r²SCAN predicts that Na2PtF6 [P42/mnm] has a cohesive energy with spin-orbit coupling of 3.72 eV/atom.
r²SCAN gives sodium calcium tantalum phosphide (Na$_5$CaTaP$_4$) [Cc, monoclinic] a cohesive energy with spin-orbit coupling of 3.38 eV/atom.
r²SCAN gives intermetallic La$_8$Ir$_4$Pt [C2/m, monoclinic] a cohesive energy with spin-orbit coupling of 5.49 eV/atom.
r2SCAN+rVV10 gives C$_7$H$_5$ClO$_2$Os [P2$_1$/c, monoclinic] a cohesive energy with spin-orbit coupling of 5.31 eV/atom.
r²SCAN predicts that calcium tantalum nitride (Ca$_3$TaN$_3$) [Cmcm, orthorhombic] has a cohesive energy with spin-orbit coupling of 5.27 eV/atom.
r²SCAN gives Na2CuIrF7 [Imma] a cohesive energy with spin-orbit coupling of 3.89 eV/atom.
r2SCAN+rVV10 gives C$_{15}$H$_{13}$Cl$_2$N$_3$O$_5$Pt [P$\bar{1}$, triclinic] a cohesive energy with spin-orbit coupling of 4.84 eV/atom.
r²SCAN gives sodium osmium oxide (Na$_6$OsO$_6$) [R$\bar{3}$, rhombohedral] a cohesive energy with spin-orbit coupling of 3.97 eV/atom.
r2SCAN+rVV10 predicts that KHfPS$_5$ [C2/m, monoclinic] has a cohesive energy with spin-orbit coupling of 4.45 eV/atom.
r²SCAN predicts that Na$_2$Pt(BO$_3$)$_2$ [R$\bar{3}$, rhombohedral] has a cohesive energy with spin-orbit coupling of 5.28 eV/atom.
r²SCAN predicts that K2PtF8 [C2/m] has a cohesive energy with spin-orbit coupling of 3.22 eV/atom.
r²SCAN predicts that magnesium hafnium tungsten oxide (MgHfWO$_6$) [P4$_2$nm, tetragonal] has a cohesive energy with spin-orbit coupling of 6.56 eV/atom.